Simulation summary

hexagonal CaNi₂Rh₃ (No. 191), (30-31) surface, spin polarisation off by r2SCAN meta-GGA => surface energy γ 1.9 J/m^2
Ta3Tl2C2 (P63/mmc) by r2SCAN meta-GGA => total magnetic moment per atom 0.0 Bohr magnetons per atom
trigonal ordered Ga₀.₅Al₀.₅N (No. 156) by r²SCAN+rVV10 => bulk modulus 207 GPa
Zr3Ni5Pt4 (P-3m1) by r2SCAN meta-GGA => density 12.81 g/cm³, atomization energy per atom 5.97 eV per atom, electronic DOS g(E_F) 0.285 per eV per atom